Calculated properties

crystal & symmetry & theory & remark & calculated E$_{g}$ [eV] & lab value \\
\hline
BaPbBr$_{4}$ & No. 26 & HSE06 & - & 3.96 & - \\
RbRa$_{2}$Nb$_{3}$O$_{10}$ & No. 1 & HSE06 & - & 3.62 & - \\
VSiO$_{3}$ & No. 148 & HSE06 & - & 4.74 & - \\
TlBa$_{2}$InS$_{4}$ & No. 40 & r²SCAN+rVV10 & - & 2.39 & - \\
Li$_{7}$MgN$_{3}$ & No. 38 & HSE06 & - & 1.48 & - \\
CaKrCl$_{2}$ & No. 166 & r²SCAN+rVV10 & - & 6.13 & - \\
SrYbO$_{2}$ & No. 166 & HSE06 & - & 0.76 & - \\
SrSm$_{2}$Zr$_{4}$F$_{24}$ & No. 123 & PBE0 & 4f levels left out & 6.70 & - \\
Ba$_{2}$Cd$_{3}$Al & No. 8 & r²SCAN+rVV10 & - & 0.00 & - \\
ordered B$_{2}$Te$_{0.5}$Se$_{2.5}$ & No. 1 & r²SCAN+rVV10 & - & 1.91 & - \\
WS$_{2}$ & No. 6 & PBE & - & 0.00 & WS2 (P63/mmc): band gap 1.35 eV (indirect, bulk) \\
Cs2LiYBi2 & P-4m2 & HSE06 & - & 1.79 & - \\